Calculated properties

With ωB97M-V/SMD//B3LYP-D4, we obtain for the aqueous cleavage of the Si-N bond of Si(NH2)3-NHSiH3 (a cluster model of silicon nitride) by water (helped by NH4⁺) (1 M etchant, 3 more waters treated explicitly, associative channel) (remark: this method missed its lab check) a TS4 Gibbs energy ΔG referenced to the separate reactants at 25 °C (transfer of hydrogen) of 22.6 kJ mol⁻¹, a ΔG_IM4 relative to the sum of the isolated reactants (adduct, T = 25 °C) of 14.3 kJ mol⁻¹, a G_rel (TS5, H transfer, 25 °C, zero at separated reactants) of 25.7 kJ mol⁻¹, a free-energy difference at 25 °C (fifth intermediate, an adduct, minus separated reactants) of 11.6 kJ mol⁻¹, a Gibbs free energy of TS6 (Si-N bond cleavage) relative to the separated reactants at 25 °C of 14.6 kJ mol⁻¹ and a Gibbs energy ΔG of the post-reactive complex relative to the reactants at infinite separation (25 °C) of -68.4 kJ mol⁻¹.
Calculations on aqueous Si–N bond hydrolysis in the silicon nitride model cluster SiF3-NHSiH3 with assistance from H2PO4⁻ (1 M etchant, 3 more waters treated explicitly, associative channel) with ωB97M-V/SMD//B3LYP-D4 (remark: this method missed its lab check; in ωB97M-V/SMD it lies below a neighboring minimum, so is no barrier from that side) yield a TS4 Gibbs energy ΔG referenced to the separate reactants at 25 °C (transfer of hydrogen) of -35.9 kJ mol⁻¹ and a Gibbs energy of the seventh transition state relative to the separated reactants (H transfer, 25 °C) of -32.9 kJ/mol.
Calculations on HF2⁻ attack on the H-rich nitride or polysilazane model cluster SiH2(NH2)-NHSiH3 in water with rupture of the Si–N bond (1 M etchant, 3 more waters treated explicitly, associative channel) with r2SCAN-D4/SMD//B3LYP-D4 (remark: this method missed its lab check; no saddle was found, so a constrained structure stands in for it) yield a Gibbs free energy change at 25 °C on going from the separated reactants to transition state 4 (breaking of the Si-N bond) of -8.7 kJ mol⁻¹.
Calculations on the aqueous cleavage of the Si-N bond of SiF3-NHSiH3 (a cluster model of silicon nitride) by HF with HCl (3 further explicit waters, etchant at 1 mol/L, its parts already together, associative path) with ωB97M-V/C-PCM//B3LYP-D4 (remark: this method missed its lab check) yield a ΔG(TS4) vs. separated reactants (Si-N breaks, H transfer, 25 °C) of 26.9 kJ mol⁻¹ and a Gibbs energy ΔG of the post-reactive complex relative to the reactants at infinite separation (25 °C) of -57.0 kJ mol⁻¹.
With ωB97M-V/C-PCM//B3LYP-D4, we obtain for hydrolysis of the Si–N bond in the silicon nitride cluster model SiF3-NHSiH3 by water in aqueous solution (+3 explicit H2O, pure H2O, associative) (remark: this method missed its lab check; no saddle was found, so a constrained structure stands in for it) a Gibbs free energy change at 25 °C on going from the separated reactants to transition state 4 (breaking of the Si-N bond) of 0.1 kJ mol⁻¹.
With r2SCAN-D4/SMD//B3LYP-D4, we obtain for the Si-N bond-breaking reaction in wet etching of silicon nitride by aqueous F⁻ (cluster model Si(NH2)F2-N(SiH3)2) (1 M etchant, 3 more waters treated explicitly, associative channel) (remark: this method missed its lab check) a ΔG(TS4) vs. separated reactants (Si-N breaks, H transfer, 25 °C) of 17.9 kJ mol⁻¹ and a Gibbs energy ΔG of the post-reactive complex relative to the reactants at infinite separation (25 °C) of -38.5 kJ mol⁻¹.
Calculations on the oxidative attack of H2O2 on the Ge–Te bond of the GeH2(OH)–TeGeH3 cluster model of GeTe in water (3 additional explicit water molecules, 1 M etchant, stepwise oxidation) with r2SCAN-D4/SMD//B3LYP-D4 (remark: this method missed its lab check) yield a G_rel of the 4th TS (2 hydrogen transfers, 25 °C, zero at separated reactants) of -148.3 kJ mol⁻¹, a Gibbs energy of the fourth intermediate relative to the separated reactants (with the bond whole after the oxidant has split, 25 °C) of -160.6 kJ/mol, a Gibbs energy of the fifth transition state relative to the separated reactants (Ge-O forms, Ge-Te breaks and Te-O breaks, 25 °C) of -133.8 kJ/mol and a Gibbs energy ΔG of the post-reactive complex relative to the reactants at infinite separation (25 °C) of -216.9 kJ mol⁻¹.
Calculations on the aqueous cleavage of the Si-O bond of Si(OH)F2-OSi(OH)3 (a cluster model of SiO2) by water (helped by H3PO4) (3 further explicit waters, etchant at 1 mol/L, associative path) with PBE0-D3(BJ)/SMD//B3LYP-D4 (remark: this method missed its lab check) yield a Gibbs free energy change at 25 °C on going from the separated reactants to transition state 4 (breaking of the Si-O bond) of 52.2 kJ mol⁻¹ and a Gibbs energy ΔG of the post-reactive complex relative to the reactants at infinite separation (25 °C) of 9.0 kJ mol⁻¹.
With r2SCAN-D4/SMD//B3LYP-D4, we obtain for Si–O bond scission in aqueous Si(OH)2F-OSiH3, a molecular model of SiO2, by H2O with the aid of H3PO4 (1 M etchant, 3 more waters treated explicitly, associative channel) (remark: this method missed its lab check) a Gibbs free energy change at 25 °C on going from the separated reactants to transition state 4 (breaking of the Si-O bond) of 45.6 kJ mol⁻¹ and a Gibbs energy ΔG of the post-reactive complex relative to the reactants at infinite separation (25 °C) of 17.6 kJ mol⁻¹.
Calculations on the aqueous cleavage of the Si-N bond of SiF3-NHSiH3 (a cluster model of silicon nitride) by OH⁻ (3 further explicit waters, etchant at 1 mol/L, associative path) with ωB97M-V/C-PCM//B3LYP-D4 (remark: this method missed its lab check) yield a Gibbs free energy change at 25 °C on going from the separated reactants to transition state 4 (breaking of the Si-N bond) of -41.4 kJ mol⁻¹ and a Gibbs energy ΔG of the post-reactive complex relative to the reactants at infinite separation (25 °C) of -100.4 kJ mol⁻¹.
Calculations on the aqueous cleavage of the Si-O bond of Si(CH(CH3)2)(OH)2-OSiH3 (a cluster model of a low-k film or a silane's monolayer) by HF with H3O⁺ (3 extra explicit H2O, [preassociated etchant] = 1 M, associative mechanism) with LC-ωPBE-D3(BJ)/SMD//B3LYP-D4 (remark: this method missed its lab check; in ωB97M-V/SMD it lies below a neighboring minimum, so is no barrier from that side) yield a Gibbs free energy change at 25 °C on going from the separated reactants to transition state 4 (breaking of the Si-O bond) of 49.9 kJ mol⁻¹.
With ωB97M-V/C-PCM//B3LYP-D4, we obtain for hydrolysis of the Si–N bond in the silicon nitride cluster model Si(NH2)3-NHSiH3 by water in aqueous solution (+3 explicit H2O, pure H2O, associative) (remark: this method missed its lab check) a Gibbs free energy change at 25 °C on going from the separated reactants to transition state 4 (breaking of the Si-N bond) of 38.6 kJ mol⁻¹ and a Gibbs energy ΔG of the post-reactive complex relative to the reactants at infinite separation (25 °C) of -27.2 kJ mol⁻¹.